Computed values

the reaction Ru(hfac)2(CO)2* → Ru(CF3C(O)CC(CF3)O)(hfac)(CO)2* + H* on Ru(0001) precovered with 5.0 H per nm², 1.59 nm² cell, hfac: hexafluoroacetylacetonate by RPBE//rev-vdW-DF2 (remark: the search may have missed a lower arrangement of the layer; the reactant is unbound in this method, so this means little) => barrier height from the adsorbed reactant to the transition state 1.07 eV
the reaction BH3* → BH2* + H* on Ir(111) precovered with 7.8 Cl per nm², 1.03 nm² cell by RPBE//rev-vdW-DF2 (remark: the layer rearranges into a higher form than its reference, and a lower one may exist; the search may have missed a lower arrangement of the layer; the saddle is mainly another motion than the bond's breaking; further bonds break past the saddle; the top lies below the separated reactants or products) => barrier height from the adsorbed reactant to the transition state 0.14 eV
the reaction Ru(acac)2(CO)2* → Ru(acac)2(CO)* + CO* on Al-terminated RuAl(100) precovered with 14.9 Al per nm², 1.61 nm² cell, acac: acetylacetonate by optB88-vdW//rev-vdW-DF2 (remark: the same calculation in rev-vdW-DF2 missed its lab check on clean surfaces' barriers; the program warned about an electronic state; an adsorbed state may be short-lived; the layer is metastable) => barrier height from the adsorbed reactant to the transition state 0.94 eV
reaction Rh(C2H4)2(acac)* → Rh(C2H4)(acac)* + C2H4* on Rh(111) precovered with 5.7 NH per nm², 1.57 nm² cell, acac: acetylacetonate by r2SCAN+rVV10//rev-vdW-DF2 (remark: the same calculation in rev-vdW-DF2 missed its lab check on clean surfaces' barriers; the barrier may be far too high, as the path may not begin at the reactant's lowest pose; DFT didn't follow the whole path; the slab's lower magnetic state isn't used) => barrier height from the adsorbed reactant to the transition state 0.88 eV